Computed values

HSE06-D3(BJ)//r2SCAN+rVV10 gives the etch step (*Si)3SiCl + Br2(g) → (*Si)2SiBrCl + *SiBr (Br2 breaking the Si-Si back bond) on Si(111) with one Cl bonded to every outermost Si atom (1.15 nm² cell) (remark: not checked against measurements; a ligand bridges two atoms, which the equation doesn't show; other bonds change too) a reaction energy with the separated reactants as the zero of energy of 2.67 eV.

optB88-vdW//rev-vdW-DF2 gives the reaction Ir(C2H4)2(acac)* + H* → Ir(C2H4)2* + Hacac* on Ir(100) (Hacac: acetylacetone (enol), acac: acetylacetonate) (remark: this method puts whole depositions too far uphill; a bond is so stretched that an adsorbate may be little more than its pieces) a reaction energy with each species adsorbed separately of -0.98 eV.

RPBE//r2SCAN+rVV10 gives the reaction O-H* + O-AlMe2* → (O)2AlMe* + CH4 (later ligand exchange; following O-H* + AlMe3 → O-AlMe2* + CH4; the grafted Al is bonded to one O and one OH of the surface) on hydroxylated monoclinic HfO2(-111), with 2.3 terminal OH and 2.3 bridging OH per nm² (1.31 nm² cell) (remark: not checked against measurements) a reaction energy ΔE with the products at infinite separation of -0.11 eV, an E_rxn to the separated products, at the best site found of -0.51 eV, an energy change to the adsorbed products, before desorption of -0.04 eV and a desorption energy E_des of the gaseous product of -0.07 eV.

r2SCAN+rVV10//rev-vdW-DF2 gives the decomposition of surface-bound CH₃CH₂I to surface-bound CH₃CHI and H on Mo(110) with 10.7 coadsorbed F atoms per nm² (1.12 nm² cell) (remark: not checked against measurements; the layer rearranges into a higher form than its reference, and a lower one may exist; an adsorbed state may be short-lived; the layer has a lower arrangement that the search missed) a reaction energy with each species adsorbed separately of 0.02 eV.

r2SCAN+rVV10//rev-vdW-DF2 gives bond scission in N(CH₃)₂* yielding CH₃NCH₂* + H* on Si-terminated Mo₃Si(110) after adsorption of an additional 11.8 Si atoms nm⁻² (1.35 nm² cell) (remark: not checked against measurements; the surface itself rearranges) a reaction energy with each species adsorbed separately of -0.08 eV.

RPBE//rev-vdW-DF2 predicts that the Si₃H₈* → SiH₃SiHSiH₃* + H* step on Si-terminated t-MoSi₂(112) at a N(CH₃)₂ precoverage of 4.0 nm⁻² (1.24 nm² cell) (remark: not checked against measurements) has a reaction energy with each species adsorbed separately of 1.03 eV.

optB88-vdW//rev-vdW-DF2 gives the reaction Ru(PhEt)(chd)* + O* → Ru(PhEt)* + cyclo[CH(O)CH2CH2CHCHCH]* on Ru(10-11) (PhEt: ethylbenzene, chd: 1,3-cyclohexadiene) (remark: this method puts whole depositions too far uphill; an adsorbed state has a lower form, perhaps behind a barrier) a reaction energy with each species adsorbed separately of -2.01 eV.

r2SCAN+rVV10 predicts that the reaction CH3* → CH2* + H* (decomposition of an adsorbed fragment; the group's H moves to a surface Si atom that is bonded to its site) at the two atoms of one dimer (Si-CH3 and bare Si) on otherwise H-terminated 3C-SiC(001)-(2×1) surface (1.52 nm² cell) (remark: not checked against measurements) has an E_rxn of 0.55 eV.

rev-vdW-DF2//r2SCAN+rVV10 gives the etch step (*Ge)2GeH2 + H(g) → (*Ge)GeH3 + *Ge• (H• breaking the Ge-Ge back bond; once the site has reacted with 1 H2) on Ge(100)-(2×1):H with one H per dimer atom (1.28 nm² cell) (remark: not checked against measurements) a product energy minus the sum of the isolated reactant energies of -1.22 eV.

RPBE//rev-vdW-DF2 predicts that SiIOCH(CH₃)₂(ads) → SiOCH(CH₃)₂(ads) + I(ads) on C54-TiSi₂(131) (Si/Ti termination, a < b < c) (remark: not checked against measurements) has a reaction energy with each species adsorbed separately of -0.40 eV.

rev-vdW-DF2 gives the reaction Cu(C2H5)* → Cu* + C2H5* on Al/Cu-terminated η2-CuAl(001) (axes b < c < a) (remark: this method puts whole depositions too far uphill) a reaction energy with each species adsorbed separately of 0.04 eV.

rev-vdW-DF2 gives the reaction Ni(Me-amd)* + H* → Ni* + HMe-amd* on Al-terminated Ni2Al3(10-11) (HMe-amd: N,N'-dimethylacetamidine, Me-amd: N,N'-dimethylacetamidinate) (remark: this method puts whole depositions too far uphill) a reaction energy with each species adsorbed separately of 0.29 eV.